First-principles data

When the gas-phase reaction SiCl3(hmds) → SiCl3 + hmds (hmds: bis(trimethylsilyl)amido) is calculated with a collision-limit estimate on PBE0-D3(BJ) (remark: not checked against measurements), the log10 of the upper limit to the high-pressure-limit rate constant (s⁻¹) at 200 °C is -28.4, the log10 of the upper limit to the high-pressure-limit rate constant (s⁻¹) at 300 °C is -19.7 and the log10 of the upper limit to the high-pressure-limit rate constant (s⁻¹) at 400 °C is -13.6.
When the gas-phase reaction Si(OMe)3(hfac) → Si(OMe)3 + hfac (hfac: hexafluoroacetylacetonato) is calculated with a collision-limit estimate on PBE0-D3(BJ) (remark: not checked against measurements), the log10 of the upper limit to the high-pressure-limit rate constant (s⁻¹) at 200 °C is -27.7, the log10 of the upper limit to the high-pressure-limit rate constant (s⁻¹) at 300 °C is -19.1 and the log10 of the upper limit to the high-pressure-limit rate constant (s⁻¹) at 400 °C is -13.1.
When the gas-phase reaction WCl4(NMe2)2 → WCl3(NMe2)2 + Cl is calculated with a collision-limit estimate on ωB97M(2)//PBE0-D3(BJ) (remark: not checked against measurements), the log10 of the upper limit to the high-pressure-limit rate constant (s⁻¹) at 200 °C is -11.1, the log10 of the upper limit to the high-pressure-limit rate constant (s⁻¹) at 300 °C is -6.2 and the log10 of the upper limit to the high-pressure-limit rate constant (s⁻¹) at 400 °C is -2.7.
When the gas-phase reaction BH → B + H is calculated with a collision-limit estimate on PBE0-D3(BJ) (remark: not checked against measurements), the log10 of the upper limit to the high-pressure-limit rate constant (s⁻¹) at 200 °C is -20.8, the log10 of the upper limit to the high-pressure-limit rate constant (s⁻¹) at 300 °C is -14.4 and the log10 of the upper limit to the high-pressure-limit rate constant (s⁻¹) at 400 °C is -9.9.
We ran a collision-limit estimate on PBE0-D3(BJ) on the gas-phase reaction Ta(SiH3)Cl4 → Ta(SiH3)Cl3 + Cl (remark: not checked against measurements) and found that its log10 of the upper limit to the high-pressure-limit rate constant (s⁻¹) at 200 °C is -24.4, its log10 of the upper limit to the high-pressure-limit rate constant (s⁻¹) at 300 °C is -17.3 and its log10 of the upper limit to the high-pressure-limit rate constant (s⁻¹) at 400 °C is -12.2.
When the gas-phase reaction Li(MeCp) → Li + MeCp is calculated with a collision-limit estimate on PBE0-D3(BJ) (remark: not checked against measurements), the log10 of the upper limit to the high-pressure-limit rate constant (s⁻¹) at 200 °C is -19.0, the log10 of the upper limit to the high-pressure-limit rate constant (s⁻¹) at 300 °C is -12.7 and the log10 of the upper limit to the high-pressure-limit rate constant (s⁻¹) at 400 °C is -8.2.
We ran a collision-limit estimate on CCSD(T)//PBE0-D3(BJ) on the gas-phase reaction SnMe3(NEt2) → SnMe2(NEt2) + Me (remark: not checked against measurements) and found that its log10 of the upper limit to the high-pressure-limit rate constant (s⁻¹) at 200 °C is -12.4, its log10 of the upper limit to the high-pressure-limit rate constant (s⁻¹) at 300 °C is -7.0 and its log10 of the upper limit to the high-pressure-limit rate constant (s⁻¹) at 400 °C is -3.2.
We ran a collision-limit estimate on r²SCAN-D4//PBE0-D3(BJ) on the gas-phase reaction [SnMe2]2 → 2 SnMe2 (remark: not checked against measurements) and found that its log10 of the upper limit to the high-pressure-limit rate constant (s⁻¹) at 200 °C is 4.1, its log10 of the upper limit to the high-pressure-limit rate constant (s⁻¹) at 300 °C is 6.5 and its log10 of the upper limit to the high-pressure-limit rate constant (s⁻¹) at 400 °C is 8.2.
When the gas-phase reaction SnMe3(iPr) → SnMe3 + iPr is calculated with a collision-limit estimate on r²SCAN-D4//PBE0-D3(BJ) (remark: not checked against measurements), the log10 of the upper limit to the high-pressure-limit rate constant (s⁻¹) at 200 °C is -5.4, the log10 of the upper limit to the high-pressure-limit rate constant (s⁻¹) at 300 °C is -1.0 and the log10 of the upper limit to the high-pressure-limit rate constant (s⁻¹) at 400 °C is 2.0.
We ran a collision-limit estimate on CCSD(T)//PBE0-D3(BJ) on the gas-phase reaction TaF5(AsH3) → TaF5 + AsH3 (remark: not checked against measurements) and found that its log10 of the upper limit to the high-pressure-limit rate constant (s⁻¹) at 200 °C is 12.6.
When the gas-phase reaction ZrF4 → ZrF3 + F is calculated with a collision-limit estimate on CCSD(T)//PBE0-D3(BJ) (remark: not checked against measurements), the log10 of the upper limit to the high-pressure-limit rate constant (s⁻¹) at 200 °C is -54.1, the log10 of the upper limit to the high-pressure-limit rate constant (s⁻¹) at 300 °C is -41.7 and the log10 of the upper limit to the high-pressure-limit rate constant (s⁻¹) at 400 °C is -32.9.
When the gas-phase reaction BCl2(OtBu) → BCl(OtBu) + Cl is calculated with a collision-limit estimate on CCSD(T)//PBE0-D3(BJ) (remark: not checked against measurements), the log10 of the upper limit to the high-pressure-limit rate constant (s⁻¹) at 200 °C is -36.2, the log10 of the upper limit to the high-pressure-limit rate constant (s⁻¹) at 300 °C is -26.8 and the log10 of the upper limit to the high-pressure-limit rate constant (s⁻¹) at 400 °C is -20.2.
When the gas-phase reaction Cu(Me-amd) → Cu + Me-amd (Me-amd: N,N'-dimethylacetamidinato) is calculated with a collision-limit estimate on PBE0-D3(BJ) (remark: not checked against measurements), the log10 of the upper limit to the high-pressure-limit rate constant (s⁻¹) at 200 °C is -9.7, the log10 of the upper limit to the high-pressure-limit rate constant (s⁻¹) at 300 °C is -5.2 and the log10 of the upper limit to the high-pressure-limit rate constant (s⁻¹) at 400 °C is -2.0.
We ran a collision-limit estimate on ωB97M-V//PBE0-D3(BJ) on the gas-phase reaction BiMe2(OiPr) → BiMe2 + OiPr (remark: not checked against measurements) and found that its log10 of the upper limit to the high-pressure-limit rate constant (s⁻¹) at 200 °C is -8.9, its log10 of the upper limit to the high-pressure-limit rate constant (s⁻¹) at 300 °C is -4.0 and its log10 of the upper limit to the high-pressure-limit rate constant (s⁻¹) at 400 °C is -0.6.
When the gas-phase reaction MnI → Mn + I is calculated with a collision-limit estimate on r²SCAN-D4//PBE0-D3(BJ) (remark: not checked against measurements), the log10 of the upper limit to the high-pressure-limit rate constant (s⁻¹) at 200 °C is -15.7, the log10 of the upper limit to the high-pressure-limit rate constant (s⁻¹) at 300 °C is -10.5 and the log10 of the upper limit to the high-pressure-limit rate constant (s⁻¹) at 400 °C is -6.9.
When the gas-phase reaction Ti(iPr)(OMe)3 → Ti(OMe)3 + iPr is calculated with a collision-limit estimate on ωB97M-V//PBE0-D3(BJ) (remark: not checked against measurements), the log10 of the upper limit to the high-pressure-limit rate constant (s⁻¹) at 200 °C is -0.5, the log10 of the upper limit to the high-pressure-limit rate constant (s⁻¹) at 300 °C is 3.3 and the log10 of the upper limit to the high-pressure-limit rate constant (s⁻¹) at 400 °C is 6.0.